N₂H₄* → 2 NH₂* on Cp-precovered Rh(211) (1.7 Cp/nm²), surface cell area 1.78 nm² / optB88-vdW//rev-vdW-DF2 (remark: the same calculation in rev-vdW-DF2 missed its lab check on clean surfaces' barriers; the search may have missed a lower arrangement of the layer) / E_a from the adsorbed reactant 0.30 eV / activation barrier for the back reaction starting from separately adsorbed products 2.57 eV
4H-SiC, magnesium–titanium complex (MgSi–TiSi), 4H polytype, charge -1, spin 1/2, on the quasi-cubic site of Si and the quasi-cubic site of Si, about C1 symmetry, nucleus: C with 3 Si at 1.81 to 1.82 Å and 1 Mg at 2.07 Å, 3.47 Å from the atom with the most spin / HSE / ¹³C isotropic hyperfine parameter a_iso 3.65 MHz / b(¹³C) (where A∥ = a + 2b) 3.60 MHz / net unpaired spin inside the atomic Voronoi polyhedron 0.032 electrons / site-projected net spin of s character (PAW sphere) 0.001 electrons / p-projected spin magnetization within the atom's PAW sphere 0.018 electrons
zinc-blende GaP [F4̄3m, cubic], sulfur–vacancy complex (SP–VGa), charge 0, spin 1, about C3v symmetry, nucleus: Ga with 4 P at 2.36 Å, 4.59 Å from the atom with the most spin, mean of 6 alike / HSE / net unpaired spin inside the atomic Voronoi polyhedron -0.001 electrons / site-projected net spin of s character (PAW sphere) -0.001 electrons / p-projected spin magnetization within the atom's PAW sphere -0.002 electrons / atomic d spin population ρ_d (PAW sphere) 0.001 electrons
HfZrO4 [Pc], Al on Zr's site next to N on O's site, polar orthorhombic phase, Hf and Zr in alternate (001) planes, charge +1, spin 1/2, on the O site with 1 Hf and 2 Zr at a mean 2.11 Å, about C1 symmetry, nucleus: Al with 4 O at 1.81 to 2.01 Å and 1 N at 1.93 Å, part of the defect, 1.93 Å from the atom with the most spin / HSE / quadrupole coupling constant C_Q(²⁷Al) -9.75 MHz / EFG asymmetry (V_xx − V_yy)/V_zz 0.46 / net unpaired spin inside the atomic Voronoi polyhedron -0.005 electrons / site-projected net spin of s character (PAW sphere) -0.004 electrons / p-projected spin magnetization within the atom's PAW sphere -0.004 electrons
amorphous In-Ga-Zn oxide (In:Ga:Zn = 2:3:1), O atom (neighbours Ga at 1.87 Å (which has 4 O), Ga at 1.94 Å (5 O), In at 2.29 Å (6 O)), defect-free, quenched sample 5, 1 eV broadening, energy scale calibrated to ZnO's measured peak / LAK with a full core hole on r²SCAN geometries (remark: not checked against measurements; a learned potential made the glass) / O K-edge σ_abs at peak 1 of 4 1.26 Mb / cross section at the 2nd of 4 maxima in the O K-edge NEXAFS 0.71 Mb / O K-edge NEXAFS cross section at the 3rd of 4 maxima 0.67 Mb / O K-edge absorption cross section at the 4th of 4 peaks 0.39 Mb
the reaction MoO2I2* → MoO2I* + I* on Mo(110) precovered with 3.6 C2H5 per nm², 1.12 nm² cell / optB88-vdW//rev-vdW-DF2 (remark: the same calculation in rev-vdW-DF2 missed its lab check on clean surfaces' barriers; the layer rearranges into a higher form than its reference, and a lower one may exist; no saddle, as the path falls straight to the products) / proposed-path barrier height above the adsorbed initial state 0.06 eV / top of the proposed energy profile, with the gas-phase reactant as the zero of energy -5.20 eV
underdense amorphous InGaZnO₄ of density 4.75 g/cm³, O atom (bonded to 1 In, 1 Ga and 1 Zn; 3.84 Å from the defect) at an O vacancy holding one H (charge -1; as H on metal; the missing O was bonded to 2 In, 1 Ga and 1 Zn; nearest metals In at 1.7 Å, Ga at 2.0 Å, In at 2.4 Å, Zn at 2.7 Å and Zn at 3.4 Å) / r²SCAN (remark: not checked against measurements; a learned potential made the glass; it may ionize in a larger cell; metals trap two of the electrons, and in HSE06 such forms are almost never as stable as charge +1; without the cell's charged background, about 0.2 eV higher per unit of positive charge; with the core hole its sign may differ) / initial-state oxygen 1s core-electron binding energy minus its mean value in the film without defects -0.01 eV / initial-state O 1s core-level binding energy shift relative to the same atom in the defect-free structure -0.46 eV
HCl-induced splitting of AlF₂(H₂O)-OAl(OH)₂(H₂O) (Al₂O₃ model cluster) at its Al–O bond under aqueous conditions, via initial addition of the incoming ligand to the metal, 1 M etchant as a preformed complex, 3 added explicit waters / PBE0-D3(BJ)/SMD//B3LYP-D4 (remark: this method missed its lab check; includes the metal's uptake of water; the metal may hold too few waters; forms with a further bridge, which can be much lower, were left out) / Gibbs energy of activation Δ‡G for TS1 measured from the isolated reactants (formation of the Al-Cl bond, 25 °C) -14.1 kJ/mol / ΔG of the intermediate vs. separated reactants (bond intact, new ligand other than H2O on the metal, 25 °C) -24.6 kJ/mol / Gibbs free energy change from the separated reactants to the product complex at 25 °C -18.3 kJ/mol
a-InZnO (In:Zn = 1:3), O atom (bonded to 1 In and 3 Zn; 2.95 Å from the defect) at interstitial H (charge -1; as H on metal; nearest metals Zn at 1.6 Å, Zn at 1.7 Å, Zn at 2.7 Å, In at 2.9 Å and Zn at 3.2 Å) / r²SCAN (remark: not checked against measurements; a learned potential made the glass; usually not the lowest form at this charge; includes a lasting rearrangement of the glass; without the cell's charged background, about 0.2 eV higher per unit of positive charge; with the core hole its sign may differ) / initial-state oxygen 1s core-electron binding energy minus its mean value in the film without defects 0.06 eV / initial-state O 1s core-level binding energy shift relative to the same atom in the defect-free structure 0.21 eV
a-GaZnO (Ga:Zn = 1:1), Zn atom (bonded to 4 O; 3.21 Å from the defect) at interstitial H (charge -1; as a hydroxyl; nearest metals Zn at 2.4 Å, Zn at 2.4 Å, Zn at 2.6 Å, Zn at 2.7 Å and Zn at 3.2 Å) / r²SCAN (remark: such values missed their lab check; a learned potential made the glass; metals trap two of the electrons; includes a lasting rearrangement of the glass; the sign means little, as η is near 1) / ⁶⁷Zn quadrupolar coupling constant C_Q -7.8 MHz / electric-field-gradient (EFG) asymmetry η 0.93
amorphous InGaZnO_x (In/Ga/Zn molar ratio 10/1/1), O atom (bonded to 3 In at 2.02 to 2.19 Å), pristine, quenched model 5 / r²SCAN with semicore states (remark: such values missed their lab check; a learned potential made the glass) / ¹⁷O NMR quadrupolar coupling parameter C_Q 4.85 MHz
wurtzite AlN [P6₃mc, hexagonal], sodium replacing aluminum (NaAl), charge +2, spin 1, about C3v symmetry, nucleus: Al with 4 N at 1.86 to 1.92 Å, 1.92 Å from the atom with the most spin, mean of 3 alike / r²SCAN on HSE06 geometries (remark: the ground state is unsure; may be spin-contaminated; the isotropic part lacks core polarization) / isotropic ²⁷Al HFCC -13.1 MHz / axial part b of the aluminum-27 hyperfine interaction (A∥ = A_iso + 2b) 0.39 MHz
W [Im-3m], ordered alloy with Sb on 1 of 16 W sites, neutral W15Sb cell of symmetry Pm-3m, in tension along [100], other stresses relaxed / r²SCAN / tensile Cauchy stress σ at a strain of 1% 3.33 GPa / tensile Cauchy stress σ at a strain of 2.5% 7.85 GPa / tensile Cauchy stress σ at a strain of 5% 14.3 GPa / tensile Cauchy stress σ at a strain of 7.5% 19.3 GPa / tensile Cauchy stress σ at a strain of 10% 22.6 GPa / tensile Cauchy stress σ at a strain of 12.5% 24.4 GPa
reactant complex of the gas-phase ligand exchange MoCp2Cl2 + Al(CH3)3 → Mo(CH3)Cp2Cl + Al(CH3)2Cl, singlet state / ωB97X-D3(BJ) (remark: spin-contaminated) / r_Al–Cl (bond formed during the reaction) 2.39 Å / Al–Cl Mayer BO (bond made in the reaction) 0.50
diamond cubic Si [Fd-3m], Pt on Si's site next to interstitial Li, charge -1, spin 1, about Cs symmetry, nucleus: Si with 4 Si at 2.36 Å, 5.96 Å from the atom with the most spin, mean of 4 alike / DD-PBE0 on HSE06 geometries (remark: the ground state is unsure; sensitive to the k-mesh; the isotropic part lacks core polarization) / ²⁹Si a_iso -18.2 MHz / silicon-29 dipolar hyperfine coupling constant (A∥ − A_iso)/2 -1.78 MHz
cubic Y₂O₃, aluminum replacing yttrium (AlY), Y site in a shell of 6 O, mean radius 2.28 Å, charge states 0 and -1 with net moments of 0 μB and 1 μB respectively / HISS (remark: this method missed its lab check) / E(0/-1) - E_VBM 6.01 eV / E_CBM - E(0/-1) 0.41 eV
a-GaZnO (Ga:Zn = 2:1), O atom (bonded to 2 Ga and 1 Zn; 2.78 Å from the defect) at an O vacancy holding two H (charge +2; as one H on metal and a hydroxyl; the missing O was bonded to 2 Ga and 2 Zn; nearest metals Ga at 1.7 Å, Ga at 2.3 Å, Zn at 2.4 Å, Zn at 2.5 Å and Ga at 3.5 Å) / LAK on r²SCAN geometries (remark: such values missed their lab check; a learned potential made the glass) / ¹⁷O NMR quadrupolar coupling parameter C_Q 4.52 MHz
reactant complex of the gas-phase abstraction SiH(N(CH3)2)3 + Cl → Si(N(CH3)2)3 + HCl, in the doublet electronic state / ωB97X-D3(BJ) / d(Si–H) for the bond broken by the reaction 1.47 Å / Mayer bond index of the Si-H bond that the reaction cleaves 1.00 / r_Cl–H (bond formed during the reaction) 2.99 Å / Cl–H Mayer BO (bond made in the reaction) 0.00
reaction Zr(MeCp)(CH3)* → Zr(MeCp)* + CH3* on Al-terminated D023-ZrAl3(110) / harmonic transition-state theory on RPBE//rev-vdW-DF2 / decadic logarithm of the forward rate coefficient in s⁻¹ at 200 °C 9.6 / decadic logarithm of the forward rate coefficient in s⁻¹ at 300 °C 10.4 / decadic logarithm of the forward rate coefficient in s⁻¹ at 400 °C 10.9 / log10 of the reverse rate constant in s⁻¹ at 300 °C, per site at unit coverages 6.2
the reaction AlH(CH3)2* → AlH(CH3)* + CH3* on Al/Ir-terminated IrAl(110) precovered with 3.9 Al per nm², 1.02 nm² cell / rev-vdW-DF2 (remark: this method puts whole depositions too far uphill; it may split as it lands; an adsorbed state may be short-lived) / reaction energy E_rxn, non-interacting separate adsorbates -1.20 eV
transition state 2 for aqueous-phase rupture of the Ti–O bond by F⁻ in a Ti(OH)F₂-OTi(OH)₃ cluster representing TiO₂, 3 further explicit waters, etchant at 1 mol/L, a path on which the metal first binds the new group; at this point: H transfer / ωB97M-V/SMD//B3LYP-D4 / bond order (Wiberg) of the Ti–O linkage to the departing fragment 0.39 / partial charge on the central Ti from IAO population analysis 1.50 e / IAO charge on the leaving O -0.79 e
O vacancy near the amorphous Al₂O₃/amorphous SiO₂ interface, 6.1 Å into the amorphous SiO2 from interface 1, total charge +1, reaction: among the atoms of Si-H-Si, a step that breaks Si-H and forms O-H / r²SCAN + harmonic transition-state theory (remark: one path at one site in one model; a more direct path may be much lower; may include a change elsewhere in the stack; more than one step, with one saddle converged; only H's modes are counted; no tunnelling; not checked against measurements) / forward H/D kinetic isotope effect at 125 °C 2.3 / forward H/D kinetic isotope effect at 400 °C 1.8 / factor by which the reverse reaction is faster with hydrogen than with deuterium at 125 °C 4.4 / factor by which the reverse reaction is faster with hydrogen than with deuterium at 400 °C 2.5
HF-induced splitting of In(OH)₂(H₂O)-AsH₂ (InAs model cluster) at its In–As bond under aqueous conditions, 1 further explicit water, [etchant] = 1 M, path with the metal binding the incoming group first / r²SCAN-D4/SMD//B3LYP-D4 (remark: this method missed its lab check; includes the metal's uptake of water; the metal may hold too few waters) / ΔG_RC relative to isolated reactants (T = 25 °C) -23.1 kJ/mol / Gibbs free energy of the first transition state (In-F bond formation and H transfer) relative to the separated reactants at 25 °C 3.1 kJ/mol / relative Gibbs energy of intermediate 1 (bond intact, new group other than H2O on the metal center, 25 °C, separated reactants = 0) -39.1 kJ/mol / G(TS2, 3 H transfers) − G(separated reactants) at 25 °C 54.1 kJ/mol / Gibbs free energy of the second intermediate (bond intact, new non-water ligand on the metal) relative to the separated reactants at 25 °C 17.3 kJ/mol / ΔG(TS3, In–As cleavage) vs. separated reactants at 25 °C 23.1 kJ/mol
(001)-oriented anatase TiO₂ after surface hydroxylation (4.7 × 10¹⁴ terminal OH groups/cm²), N atom (in C8H25N4Ti; bonded to H, 2 C and Ti; donating an H bond to O) of reacted Ti(NMe2)4 (turned into C8H25N4Ti (with H from the slab, on O)), adsorbed at a surface density of 0.78 × 10¹⁴ per cm² / r²SCAN ΔSCF on r²SCAN+rVV10 geometries (remark: its lab check passed, but had no case like this; the real surface's full reconstruction is left out; other products may be lower) / N 1s binding energy (referenced to the vacuum level of the adsorbate-free surface, calibrated to one measured line) 405.59 eV
amorphous InGaZnO_x (In/Ga/Zn molar ratio 2/1/1), Zn atom (bonded to 6 O; 3.93 Å from the defect) at an O vacancy holding one H (charge -1; as H on metal; the missing O was bonded to 3 In and 1 Zn; nearest metals In at 1.8 Å, In at 2.1 Å, Zn at 2.2 Å, In at 2.3 Å and Ga at 3.2 Å) / r²SCAN (remark: such values missed their lab check; a learned potential made the glass; it may ionize in a larger cell; metals trap two of the electrons, and in HSE06 such forms are almost never as stable as charge +1; the sign means little, as η is near 1) / ⁶⁷Zn quadrupolar coupling constant C_Q -13.1 MHz / electric-field-gradient (EFG) asymmetry η 0.93
rock-salt MgO, nitrogen replacing oxygen (NO), total spin moment of 1 μB in the +4 charge state and 0 μB in the +3 charge state / DD-r²SCAN (remark: it has rearranged away from the named sites; an unsure charge correction; such barriers missed their lab check, and real ones can be far lower) / E_b,p (classical, CC diagram, q = +3 before capture) 0.03 eV / E_b (Marcus), hole capture, q = +3 0.03 eV
non-crystalline HfAl₂O₅, one Kr atom, at one cell's bottleneck, in a ring of 4 Al, 1 Hf and 5 O atoms, centred 1 Å from the nearest atom of the undisturbed glass, closest contact Kr to O 2.55 Å / r²SCAN on r²SCAN+rVV10 geometries (remark: not checked against measurements; a learned potential made the glass; bonds of the glass change; one of the path's saddles is unconfirmed, so the barrier may be too low; a lower path may be missing; counted from a lower form of the glass) / activation energy for diffusion, from the most stable site to the top of the easiest path through the glass 4.04 eV
adsorbed TiI₄ on the Al-terminated γ-phase TiAl(110) slab with a preadsorbed H coverage of 8.8 nm⁻², surface cell area 1.37 nm² / optB88-vdW//rev-vdW-DF2 (remark: the same calculation in rev-vdW-DF2 missed its lab check on clean surfaces; it binds differently on the clean surface) / E_ads − E_ads(clean surface), positive if weaker -1.68 eV
Ge(111) capped by a monolayer of H, one on each topmost Ge, etch step (*Ge)2GeCl2 + Cl(g) → (*Ge)GeCl3 + *Ge• (Cl• breaking the Ge-Ge back bond; once the site has reacted with 1 HCl), 1.25 nm² surface cell / r²SCAN+rVV10 (remark: its electronic state is in doubt) / zero-point vibrational energy correction to the reaction barrier from the path's starting geometry -0.01 eV
Al-doped m-ZrO₂ (P21/c), 12.5 cat% Al, with 3.12% compensating O vacancies, epitaxially strained to the (001) plane of the polar phase at -2% biaxial strain, in its own lowest-energy orientation, single Zr₂₈Al₄O₆₂ SQS / r²SCAN+rVV10 / mean net Bader charge of Al 2.60 e / mean net Bader charge of Zr 2.66 e / mean net Bader charge of O -1.37 e
a free-standing (001) film of 6 cation layers cut from antipolar orthorhombic (Pbca) ZrO2, indexed on a 10.1 × 5.3 × 5.1 Å cell, bare, doped with 1 Al for Zr and 1 interstitial H per 53 Å² cell, dopants in the outermost cation layer / one-shot HSE06 on r²SCAN+rVV10 orbitals and geometries (remark: not checked against measurements; the k-mesh can miss a band edge) / IE (dopant-side face) 7.70 eV / ionization energy (IE) on the side opposite the dopants 7.69 eV / EA (surface nearest the dopants) 2.67 eV / EA (far face) 2.66 eV / calculated band gap (counting any surface states) 5.03 eV
single titanium atom on the (0001) face of osmium / GGA-PBEsol (remark: the same calculation in r2SCAN+rVV10 missed its lab check on barriers) / lowest hopping diffusion barrier 0.420 eV